DFT results

According to DFT-r2SCAN, the In–Zr complex (In_{Hf}–Zr_{Hf}) in monoclinic hafnia (space group P2₁/c, No. 14) (charge -1, atom: In with 7 O at 2.10 to 2.39 Å, part of the defect) has a ground-state partial charge on indium from Bader analysis of 2.01 e.
According to r2SCAN on r2SCAN+rVV10 geometries, a surface In atom (bonded to 5 O, and to O of the adsorbate; 1.4 Å below the adsorbate-free surface's top heavy atom; one of 2 alike) beside the adsorbed product of the step OH* + EtOH → OEt* + H2O on hydroxyl-terminated bixbyite In₂O₃(111) with 3.4 bridging OH groups per square nanometer (coverage 0.56 × 10¹⁴ cm⁻²) (remark: the product may have lower forms) has a Bader effective charge of indium in the ground state of 1.94 e, a q_Bader(In) with the core hole (hole charge included) of 2.36 e and an initial-state ΔBE(In 3d5/2) range across like atoms (max − min) of 0.09 eV.